* monoclinic TlLa2NbW2O12 [C2/c]: DFT-r2SCAN bulk modulus B0 83 GPa
* trigonal LBGO (LaGeBO5) [P3_1]: DFT-r2SCAN percentage of the positive CTE contribution offset by negative-Grüneisen modes at 300 K (r2SCAN) 4 %, mean linear thermal expansion coefficient at 300 K within the full quasi-harmonic approximation (r2SCAN) 4.3 ×10⁻⁶ K⁻¹
* In15AlO24 [Aea2]: DFT-r2SCAN ρ 6.83 g cm⁻³, energy above the convex hull of competing phases 46 meV per atom, cohesion energy 4.57 eV per atom
* Pd3GeO8 [R-3m]: DFT-r2SCAN bulk modulus B0 104 GPa
* trigonal aluminium nitride (AlN) [P3m1]: DFT-r2SCAN formation energy from the elements -1.63 eV per atom; vs observed: AlN (hexagonal, P63mc): formation enthalpy -318 kJ/mol (298.15 K)
* cubic Pb2AlTaO6 [Fm-3m]: DFT-HSE06 calculated Eg^dir 3.76 eV, calculated E_gap with SO coupling 3.37 eV
* monoclinic PbVO3 [P2_1/m]: r2SCAN+U calculated energy band gap 1.53 eV
* triclinic thallous dihydrogen phosphate (TlH2PO4) [P-1]: r2SCAN+rVV10 bulk modulus B0 28 GPa
* orthorhombic germanium(IV) selenide (GeSe2) [Ibam]: HSE06+D3 magnetic moment 0.00 μB per atom
* orthorhombic ditantalum carbide (Ta2C) [Pnnm]: r2SCAN, intrinsic part, bands filled at 300 K spin Hall conductivity (r2SCAN) -1101 ħ/e S/cm, unconventional spin Hall conductivity (r²SCAN, spin polarisation along the spin flow) 76 ħ/e S/cm
* trigonal BaSnTeO6(11-22) slab [P312]: DFT-r2SCAN surface energy σ 0.92 J m⁻²
* trigonal ordered Mg0.75Zn0.25S [P3m1], temperature: 300, grain: 20: DFT-r2SCAN κL along c at 300 K (r2SCAN-BTE) 11.12 W m-1 K-1
* WRe3 [P63/mmc]: DFT-r2SCAN ρ 20.47 g cm⁻³, cohesion energy 7.49 eV per atom, density of states at the Fermi level 1.017 per eV per atom
* hexagonal aluminum fluoride oxide (AlOF) [P-6m2]: DFT-r2SCAN clamped-ion permittivity ε∞ computed with the r2SCAN functional 2.42
* SmMoO3 [Cmcm]: r2SCAN+U cell volume per atom 12.5 Å³/atom
* monoclinic RbTlZn3O4 [C2]: DFT-r2SCAN ρ 6.50 g cm⁻³, energy above the convex hull of competing phases 52 meV per atom
* orthorhombic trititanium pentaoxide (Ti3O5) [Cmcm]: DFT-r2SCAN rigidity modulus 68 GPa, Young's modulus of elasticity 183 GPa
* orthorhombic Zn3MnO4 [Pmn2_1], temperature: 300: r2SCAN+U (remark: without scattering by spins) largest principal value of the r2SCAN+U BTE lattice thermal conductivity tensor at 300 K 28.79 W m-1 K-1, average lattice thermal conductivity of the isotopically pure crystal at 300 K (BTE, r2SCAN+U) 29.30 W m-1 K-1, BTE-calculated LTC along the a axis at 300 K using r2SCAN+U 26.77 W m-1 K-1, r2SCAN+U phonon thermal conductivity in the b direction at 300 K from the Boltzmann transport equation 27.08 W m-1 K-1, c-axis lattice thermal conductivity at 300 K from the Boltzmann transport equation with r2SCAN+U 28.79 W m-1 K-1
* hexagonal HfI2 [P6_3/mmc], temperature: 600, bands: hse06, carriers: electrons, doping: 19: perturbation theory (r2SCAN) high-frequency dielectric constant ε∞ used in the AMSET calculation 10.8
* rhombohedral Y2Cu3Zn8Al6 [R-3m]: DFT-r2SCAN ρ(300 K) 16.9 μΩ-cm
* CaPd2As2 [I4/mmm]: DFT-r2SCAN ρ 7.07 g cm⁻³, energy above the convex hull of competing phases 15 meV per atom, cohesion energy 4.00 eV per atom, density of states at the Fermi level 0.35 per eV per atom
* monoclinic TiNb6V4O14 [C2/c]: r2SCAN+U cell volume per atom 11.2 Å³/atom
* PdV4O9 [P4/n]: r2SCAN+U rigidity modulus 83.7 GPa, Young's modulus of elasticity 211 GPa
* cubic Sr2AlWO6 [Fm-3m]: DFT-r2SCAN cell volume per atom 11.6 Å³/atom